| Compound | Symmetry | Method | Result |
|---|---|---|---|
| Rb₂Hg₂PdCl₈ | C2/m, #12 | r2SCAN+rVV10 | EFG V_zz (Hg) -49.5 ×10²¹ V/m²; quadrupole asymmetry parameter for mercury 0.32 |
| HgCdS₂ | P3m1, #156 | r2SCAN+rVV10 | EFG V_zz (Hg) -0.23 ×10²¹ V/m²; quadrupole asymmetry parameter for mercury 0.00; magnitude of e²qQ/h at the Hg site 2.17 MHz; highest Hg NQR frequency 1.08 MHz |
| AlIrCl₆ | C2, #5 | r2SCAN+rVV10 | EFG V_zz (Ir) 0.34 ×10²¹ V/m²; quadrupole asymmetry parameter for iridium 0.80 |
| Rh₃PtGe₄ | Pm, #6 | DFT (r2SCAN) | EFG V_zz (Pt) 19.0 ×10²¹ V/m²; quadrupole asymmetry parameter for platinum 0.19 |
| MgPd₈Au₂ | C2/m, #12 | DFT (r2SCAN) | EFG V_zz (Au) -0.81 ×10²¹ V/m²; quadrupole asymmetry parameter for gold 0.73 |
| Hf2NbPt | P4/mmm | DFT (r2SCAN) | EFG V_zz (Hf) 7.56 ×10²¹ V/m²; magnitude of e²qQ/h at the Hf site 616 MHz |
| CaFeIrSi2 | I-4m2 | DFT (r2SCAN) | EFG V_zz (Ir) 4.73 ×10²¹ V/m²; quadrupole asymmetry parameter for iridium 0.85; magnitude of e²qQ/h at the Ir site 93.4 MHz; highest Ir NQR frequency 52.0 MHz |
| Hf3PtAu2Zn3 | P-62m | DFT (r2SCAN) | EFG V_zz (Au) 25.1 ×10²¹ V/m²; quadrupole asymmetry parameter for gold 0.00; magnitude of e²qQ/h at the Au site 332 MHz; highest Au NQR frequency 166 MHz |
| Sc₄IrPt₃ | Pmmm, #47 | DFT (r2SCAN) | EFG V_zz (Ir) -6.33 ×10²¹ V/m²; quadrupole asymmetry parameter for iridium 0.45; magnitude of e²qQ/h at the Ir site 125 MHz; highest Ir NQR frequency 64.5 MHz |
| Ca₂PtSi₂ | C2/m, #12 | DFT (r2SCAN) | EFG V_zz (Pt) 22.0 ×10²¹ V/m²; quadrupole asymmetry parameter for platinum 0.27 |
| Ba₂SrAu | Cmcm, #63 | DFT (r2SCAN) | EFG V_zz (Ba) 2.84 ×10²¹ V/m²; quadrupole asymmetry parameter for barium 0.41; magnitude of e²qQ/h at the Ba site 16.2 MHz; highest Ba NQR frequency 8.32 MHz; quadrupole asymmetry parameter for strontium 0.52 |
| Ni2PtCu | I-4m2 | DFT (r2SCAN) | EFG V_zz (Pt) 0.79 ×10²¹ V/m²; quadrupole asymmetry parameter for platinum 0.00 |